| crystal | case | functional | remark | result |
|---|---|---|---|---|
| isolated neutral Kr–Lu diatomic system | b = 0 trajectory on the lowest electronic state found, as a function of relative translational energy | scalar-relativistic MP2 | not checked against measurements | internuclear separation at closest approach for E = 1000 eV 0.678 angstrom |
| isolated neutral Li–Co diatomic system | b = 0 trajectory on the lowest electronic state found, as a function of relative translational energy | scalar-relativistic ωB97M-V | not checked against measurements | internuclear separation at closest approach for E = 1000 eV 0.260 angstrom; internuclear separation at closest approach for E = 3000 eV 0.1512 angstrom |
| an isolated pair of neutral F and Sn atoms | lowest electronic state found, head-on collision, by centre-of-mass energy | scalar-relativistic LDA | not checked against measurements | internuclear separation at closest approach for E = 1000 eV 0.4819 angstrom; internuclear separation at closest approach for E = 3000 eV 0.3144 angstrom |
| isolated neutral Ni–Zr diatomic system | b = 0 trajectory on the lowest electronic state found, as a function of relative translational energy | scalar-relativistic r2SCAN | not checked against measurements; r2SCAN's free Zr atom has a configuration that isn't the lowest in CCSD(T) | internuclear separation at closest approach for E = 1 eV 1.627 angstrom; internuclear separation at closest approach for E = 3 eV 1.556 angstrom; internuclear separation at closest approach for E = 10 eV 1.415 angstrom; internuclear separation at closest approach for E = 30 eV 1.234 angstrom; internuclear separation at closest approach for E = 100 eV 1.005 angstrom |